Calculated properties

With LAK, we obtain for CrB-type HfAl (r2SCAN structure, axes a < c < b) a ⟨v_F⟩ of 6.27 ×10⁵ m/s.

With PBEsol, we obtain for ZrNiSi (space group Pnma) (r2SCAN structure, axes b < a < c) a ⟨v_F⟩ of 2.38 ×10⁵ m/s.

Calculations on rhombohedral Sr2Au6Ga3 (space group R-3c) (r2SCAN structure) with r²SCAN yield a ⟨v_F⟩ of 6.32 ×10⁵ m/s.

With r2SCAN+SOC, we obtain for orthorhombic YRhB4 (space group Pbam) (r2SCAN structure, axes c < a < b) a ⟨v_F⟩ of 3.96 ×10⁵ m/s.

With r2SCAN+SOC, we obtain for MnP-type PtSi (r2SCAN structure, axes b < a < c) (remark: the lattice has imaginary phonons at 295 K in one or more functionals) a ⟨v_F⟩ of 7.73 ×10⁵ m/s.

With r²SCAN, we obtain for LuAg2 (space group I4/mmm) (r2SCAN structure) a ⟨v_F⟩ of 8.26 ×10⁵ m/s.

Calculations on epsilon-Ti2N (r2SCAN structure) with PBEsol yield a ⟨v_F⟩ of 3.86 ×10⁵ m/s.

Calculations on orthorhombic NbNiSi (space group Pnma) (r2SCAN structure, axes b < a < c) with LAK yield a ⟨v_F⟩ of 2.54 ×10⁵ m/s.

Calculations on orthorhombic Ca3Al2Ge2 (space group Immm) (r2SCAN structure, axes a < b < c) with r²SCAN yield a ⟨v_F⟩ of 5.33 ×10⁵ m/s.

Calculations on LaMgGa (space group P-62m) (r2SCAN structure) with PBEsol yield a ⟨v_F⟩ of 2.85 ×10⁵ m/s.

With LAK, we obtain for cubic Laves phase TaCr2 (r2SCAN structure) a ⟨v_F⟩ of 4.11 ×10⁵ m/s.

With LAK, we obtain for hexagonal LuIrSn (space group P-62m) (r2SCAN structure) a ⟨v_F⟩ of 5.04 ×10⁵ m/s.

Calculations on YAu2Si2 (space group I4/mmm) (r2SCAN structure) with LAK yield a ⟨v_F⟩ of 8.89 ×10⁵ m/s.

Calculations on antifluorite Rh2P (r2SCAN structure) with r2SCAN+SOC yield a ⟨v_F⟩ of 9.11 ×10⁵ m/s.

With PBEsol, we obtain for monoclinic Ca2Pd2Ga (space group C2/c) (r2SCAN structure, axes b < c < a) a ⟨v_F⟩ of 5.34 ×10⁵ m/s.

Calculations on TaRu (space group P4/mmm) (r2SCAN structure) with r²SCAN (remark: the lattice has imaginary phonons at 295 K in one or more functionals) yield a ⟨v_F⟩ of 5.97 ×10⁵ m/s.

With LAK, we obtain for tetragonal YCu2Sn2 (space group P4/nmm) (r2SCAN structure) a ⟨v_F⟩ of 7.63 ×10⁵ m/s.

Calculations on LuB2C (space group Pbam) (r2SCAN structure, axes c < a < b) with LAK yield a ⟨v_F⟩ of 6.73 ×10⁵ m/s.

With PBEsol, we obtain for tetragonal Mg2Ir5GeB2 (space group P4/mbm) (r2SCAN structure) a ⟨v_F⟩ of 7.57 ×10⁵ m/s.

With LAK, we obtain for Sc3PbB (space group Pm-3m) (r2SCAN structure) a ⟨v_F⟩ of 2.64 ×10⁵ m/s.

Calculations on hexagonal Laves phase MgIr2 (r2SCAN structure) with PBEsol yield a ⟨v_F⟩ of 4.34 ×10⁵ m/s.

With LAK, we obtain for V5SiB2 T2 phase (r2SCAN structure) a ⟨v_F⟩ of 3.41 ×10⁵ m/s.

With HSE06, we obtain for tetragonal MoBe12 (space group I4/mmm) (r2SCAN structure) a ⟨v_F⟩ of 8.22 ×10⁵ m/s.

With r²SCAN, we obtain for orthorhombic Y3Cu4Si4 (space group Immm) (r2SCAN structure, axes a < b < c) a ⟨v_F⟩ of 6.07 ×10⁵ m/s.

With PBEsol, we obtain for hexagonal BaCdGe (space group P6_3/mmc) (r2SCAN structure) a ⟨v_F⟩ of 4.10 ×10⁵ m/s.

Calculations on orthorhombic Mo3NiB3 (space group Cmcm) (r2SCAN structure, axes a < b < c) with PBEsol yield a ⟨v_F⟩ of 4.12 ×10⁵ m/s.

Calculations on pyrite-type NiAs2 (space group Pa-3) (r2SCAN structure) with PBEsol yield a ⟨v_F⟩ of 4.31 ×10⁵ m/s.

With HSE06, we obtain for β-MgAgSb (space group P4/nmm) (r2SCAN structure) a ⟨v_F⟩ of 6.93 ×10⁵ m/s.

Calculations on CaNi4Sn2 (space group I4/mcm) (r2SCAN structure) with PBEsol yield a ⟨v_F⟩ of 3.73 ×10⁵ m/s.

Calculations on orthorhombic NbNiP2 (space group Pnma) (r2SCAN structure, axes b < a < c) with LAK yield a ⟨v_F⟩ of 3.99 ×10⁵ m/s.

With LAK, we obtain for hexagonal YAuSi (space group P6_3/mmc) (r2SCAN structure) a ⟨v_F⟩ of 5.51 ×10⁵ m/s.

Calculations on Ni2ScAl (space group Fm-3m) (r2SCAN structure) with r²SCAN yield a ⟨v_F⟩ of 5.35 ×10⁵ m/s.